KGeO$_{6}$I [P312], I$_{\mathrm{Ge}}^{0}$, 54-atom simulation cell by CAM-B3LYP (remark: doubtful) -> net magnetic moment of the simulation cell (spin only) 1 μ_B
Cs$_{2}$Ag$_{2}$ZrS$_{3}$Se [P1], Bi$_{\mathrm{S}}$ (site 1 of 3), 1 out of 12 by r²SCAN -> net magnetic moment of the simulation cell (spin only) 1 μ_B, maximum atom-resolved spin moment 0.325 μ_B
chalcopyrite CuBS$_{2}$, Ti$_{\mathrm{Cu}}$, x_Ti = 10% by SCAN+rVV10 -> net magnetic moment of the simulation cell (spin only) 2.926 μ_B, maximum atom-resolved spin moment 1.632 μ_B
Fe$_{3}$O$_{4}$ [Amm2], Sc$_{\mathrm{Fe}}$ (site 1 of 2), 1 out of 18 by HSEsol -> net magnetic moment of the simulation cell (spin only) 5 μ_B, maximum atom-resolved spin moment 4.088 μ_B
Ag4TeO4S [P213], Fe substituting for Ag (6-fold site), 1 in 16 by HSE06 -> net magnetic moment of the simulation cell (spin only) 3 μ_B, maximum atom-resolved spin moment 3.512 μ_B
Sr3AlO4H [I4/mcm], neutral Sr vacancy (10-fold site), 36-atom cell by r²SCAN (remark: doubtful: the moment doesn't fit the electron count, so bands are partly filled on this k-mesh) -> net magnetic moment of the simulation cell (spin only) 1.86 μ_B, maximum atom-resolved spin moment 0.169 μ_B
Cs$_{4}$CdZnPb$_{2}$ [C2/m], Au$_{\mathrm{Cd}}$, 1 out of 4 by BEEF-vdW (remark: doubtful: the moment doesn't fit the electron count, so bands are partly filled on this k-mesh) -> net magnetic moment of the simulation cell (spin only) 0.762 μ_B, maximum atom-resolved spin moment 0.076 μ_B
Ba$_{3}$SrNb$_{2}$O$_{9}$ [P$\bar{3}$m1], Sn$_{\mathrm{Nb}}$, 1 out of 4 by LDA -> net magnetic moment of the simulation cell (spin only) 0.984 μ_B, maximum atom-resolved spin moment 0.298 μ_B
EuMg$_{2}$H$_{6}$ [P4/mmm], V$_{\mathrm{H}}^{0}$ (14-fold site), 36-atom simulation cell by HSE06 (remark: doubtful) -> net magnetic moment of the simulation cell (spin only) 29 μ_B
hexagonal Y$_{2}$O$_{3}$ [P$\bar{3}$m1], N$_{\mathrm{O}}$ (6-fold site), 1 out of 18 by r²SCAN+D3(BJ) -> net magnetic moment of the simulation cell (spin only) 1 μ_B
CsKZnSn [Amm2], V$_{\mathrm{Cs}}^{0}$, 32-atom simulation cell by LDA (remark: doubtful) -> net magnetic moment of the simulation cell (spin only) 0.000 μ_B, maximum atom-resolved spin moment 0.000 μ_B
SrTiF6 [Fm-3m], V substituting for Ti, 1 in 4 by vdW-DF-C09 -> net magnetic moment of the simulation cell (spin only) 1 μ_B, maximum atom-resolved spin moment 0.935 μ_B
Mg2Cd2S3Se [R3m], Au substituting for Cd (next to 1 S and 3 Se), 1 in 8 by r²SCAN (remark: doubtful: the moment doesn't fit the electron count, so bands are partly filled on this k-mesh) -> net magnetic moment of the simulation cell (spin only) 0.778 μ_B, maximum atom-resolved spin moment 0.174 μ_B
CaZnPH [P6$_{3}$mc], V$_{\mathrm{H}}^{0}$, 32-atom simulation cell by GGA-PBEsol -> net magnetic moment of the simulation cell (spin only) 0.930 μ_B, maximum atom-resolved spin moment 0.086 μ_B
Ga$_{4}$Al$_{4}$N$_{7}$P [Cm], V$_{\mathrm{Al}}^{0}$ (site 2 of 4), 32-atom simulation cell by TASK (remark: doubtful: a label or description may not fit the structure that was computed) -> net magnetic moment of the simulation cell (spin only) 0.383 μ_B, maximum atom-resolved spin moment 0.237 μ_B
LaTiNbO$_{6}$ [C2], N$_{\mathrm{O}}$ (site 2 of 6), 1 out of 24 by r²SCAN -> net magnetic moment of the simulation cell (spin only) 1 μ_B, maximum atom-resolved spin moment 0.616 μ_B